beta-Si₃N₄ (#176), point defect C_N (site 1 of 2), 12.5% C
functional: DFT-PBEsol
calculated largest eigenvalue gap in the neighborhood of the Fermi level: 2.357 eV
calculated HOMO-LUMO gap: 0.000 eV
observed: undoped Si3N4 (amorphous): band gap 5.0 eV (stoichiometric)